We ran r2SCAN on Ti4C3P (R-3m) and found that its average interband ε₂ between 800 and 2500 nm is 25.